Ca7H12At2 in P-6
functional: DFT (r2SCAN)
average Bader volume of Ca: 13.8 Å^3
average Bader volume of H: 11.9 Å^3
average Bader volume of At: 39.2 Å^3

Sc5Ru4Pb in P4/mmm
functional: DFT (r2SCAN)
average Bader volume of Sc: 10.6 Å^3
average Bader volume of Ru: 23.7 Å^3
average Bader volume of Pb: 30.8 Å^3

scheelite-type NbDyO4
functional: DFT (r2SCAN)
average Bader volume of Dy: 12.7 Å^3
average Bader volume of Nb: 9.7 Å^3
average Bader volume of O: 12.9 Å^3

C13H14N2O4 in P21
functional: r²SCAN+rVV10
average Bader volume of C: 8.5 Å^3
average Bader volume of H: 5.7 Å^3
average Bader volume of O: 16.2 Å^3
average Bader volume of N: 12.4 Å^3

Al2Pd8Hf in Immm
functional: DFT (r2SCAN)
average Bader volume of Hf: 12.2 Å^3
average Bader volume of Pd: 18.1 Å^3
average Bader volume of Al: 6.3 Å^3

Ir2RuMn in I4/mmm
functional: DFT (r2SCAN)
average Bader volume of Mn: 9.2 Å^3
average Bader volume of Ru: 13.7 Å^3
average Bader volume of Ir: 16.1 Å^3

BaCa in P4/nmm
functional: DFT (r2SCAN)
average Bader volume of Ba: 54.9 Å^3
average Bader volume of Ca: 54.8 Å^3

PtMo2 in C2/m
functional: DFT (r2SCAN)
average Bader volume of Mo: 14.2 Å^3
average Bader volume of Pt: 17.6 Å^3

OsCs2Br2F4 in Fmmm
functional: r²SCAN+rVV10
average Bader volume of Cs: 35.4 Å^3
average Bader volume of Os: 12.9 Å^3
average Bader volume of Br: 33.6 Å^3
average Bader volume of F: 15.6 Å^3

RhCoY3 in P21/m
functional: DFT (r2SCAN)
average Bader volume of Y: 18.4 Å^3
average Bader volume of Co: 23.7 Å^3
average Bader volume of Rh: 37.2 Å^3

EuCsAsS3 in P21/c
functional: r²SCAN+rVV10
average Bader volume of Cs: 35.5 Å^3
average Bader volume of Eu: 20.1 Å^3
average Bader volume of As: 21.3 Å^3
average Bader volume of S: 30.0 Å^3

AlIr5Zr2 in Pbam
functional: DFT (r2SCAN)
average Bader volume of Zr: 11.1 Å^3
average Bader volume of Ir: 19.4 Å^3
average Bader volume of Al: 5.5 Å^3

Ti6BSe2 in P-62m
functional: DFT (r2SCAN)
average Bader volume of Ti: 12.0 Å^3
average Bader volume of B: 15.7 Å^3
average Bader volume of Se: 22.4 Å^3

KBaHg4 in Imm2
functional: DFT (r2SCAN)
average Bader volume of K: 21.6 Å^3
average Bader volume of Ba: 29.8 Å^3
average Bader volume of Hg: 33.9 Å^3

Ga4Pd3ScLa2 in P-4m2
functional: DFT (r2SCAN)
average Bader volume of La: 22.6 Å^3
average Bader volume of Sc: 12.6 Å^3
average Bader volume of Pd: 23.7 Å^3
average Bader volume of Ga: 19.2 Å^3

Y2Sc4In3C3 in C2/c
functional: DFT (r2SCAN)
average Bader volume of Y: 16.6 Å^3
average Bader volume of Sc: 11.2 Å^3
average Bader volume of In: 33.8 Å^3
average Bader volume of C: 18.8 Å^3

Y2MnN3 in Immm
functional: DFT (r2SCAN)
average Bader volume of Y: 12.6 Å^3
average Bader volume of Mn: 10.7 Å^3
average Bader volume of N: 13.7 Å^3

PuPdCsCl6 in P312
functional: r²SCAN+U
average Bader volume of Cs: 39.4 Å^3
average Bader volume of Pd: 16.0 Å^3
average Bader volume of Pu: 20.5 Å^3
average Bader volume of Cl: 33.1 Å^3

AgCu2Sr2 in Immm
functional: DFT (r2SCAN)
average Bader volume of Sr: 21.1 Å^3
average Bader volume of Cu: 24.1 Å^3
average Bader volume of Ag: 30.3 Å^3

IrCdCl6 in C2
functional: r²SCAN+rVV10
average Bader volume of Cd: 15.9 Å^3
average Bader volume of Ir: 14.0 Å^3
average Bader volume of Cl: 27.5 Å^3

AlPd6Ge in P4/mmm
functional: DFT (r2SCAN)
average Bader volume of Pd: 16.1 Å^3
average Bader volume of Al: 7.1 Å^3
average Bader volume of Ge: 13.6 Å^3

Ga5Y3SiO14 in P3
functional: DFT (r2SCAN)
average Bader volume of Y: 13.0 Å^3
average Bader volume of Ga: 7.8 Å^3
average Bader volume of Si: 2.9 Å^3
average Bader volume of O: 13.8 Å^3

C7H7AgO3S in P21/c
functional: r²SCAN+rVV10
average Bader volume of Ag: 18.3 Å^3
average Bader volume of H: 6.7 Å^3
average Bader volume of C: 10.7 Å^3
average Bader volume of O: 14.5 Å^3
average Bader volume of S: 5.1 Å^3

Ag2SrSiF8 in P2/m
functional: DFT (r2SCAN)
average Bader volume of Ag: 20.8 Å^3
average Bader volume of Sr: 17.5 Å^3
average Bader volume of Si: 2.3 Å^3
average Bader volume of F: 13.4 Å^3